{"compound": "La1 Sb2 Te2 Y1", "space_group": "#99", "method": "r²SCAN+rVV10", "cell volume per atom [A^3/atom]": 29.5}
{"compound": "Co1 Ga7 Ni2", "space_group": "#139", "method": "r2SCAN meta-GGA", "rigidity modulus [GPa]": 53, "elastic modulus [GPa]": 139}
{"compound": "B1 C1 Cu1 F4 N2 O1", "space_group": "#8", "system": "(111) face", "method": "r²SCAN+U+rVV10", "surface energy [J/m^2]": 0.11}
{"compound": "Zn3As2 (zinc arsenide)", "space_group": "#15", "method": "r2SCAN meta-GGA", "net spin moment [Bohr magnetons per atom]": 0.00}
{"compound": "HfTiO4 (hafnium titanate)", "space_group": "#29", "method": "HSE06 hybrid DFT", "computed minimum direct band gap [eV]": 4.63}
{"compound": "In4 S1 Te2", "space_group": "#58", "method": "r²SCAN+rVV10", "cell volume per atom [A^3/atom]": 29.5}
{"compound": "Al1 N4 Re1 Zn1", "space_group": "#82", "system": "temperature: 300", "method": "r2SCAN meta-GGA", "lattice thermal conductivity along the c axis at 300 K (BTE, r2SCAN) [W/(m·K)]": 37.97}
{"compound": "Nb4MoSi2P", "space_group": "I4/mcm", "method": "r2SCAN meta-GGA", "ΔHf [eV atom⁻¹]": -0.70}
{"compound": "Mg3HgCd2Sb12", "space_group": "C2", "system": "temperature: 600, bands: hse06, carriers: holes, doping: 19", "method": "AMSET without the carriers' screening of phonons (r²SCAN's bands fitted to HSE06's, with spin-orbit coupling)", "Fröhlich scattering fraction for holes in the impurity-free crystal at 600 K [%]": 90, "1/τ_POP (holes, pure crystal, 600 K) [per ps]": 83.1, "Seebeck coefficient calculated with AMSET at 600 K and a hole concentration of 10¹⁹ cm⁻³ [μV/K]": 423}
{"compound": "In1 Os4 Sc3", "space_group": "#229", "system": "(310) face", "method": "r2SCAN meta-GGA", "surface energy [J/m^2]": 1.87}
{"compound": "Br3 F13 Sr2", "space_group": "#2", "system": "(102) face", "method": "r2SCAN meta-GGA", "remark": "perhaps lowered by a distortion", "surface energy [J/m^2]": 0.17}
{"compound": "gamma′-tetrairon nitride", "experimental value": "density 7212 kg/m³ (E2_1 cubic)", "method": "r2SCAN meta-GGA", "density [g/cm3]": 7.24, "energy relative to competing phases [meV atom⁻¹]": 21, "atomisation energy per atom [eV atom⁻¹]": 4.75, "density of states at the Fermi level [per eV per atom]": 0.48}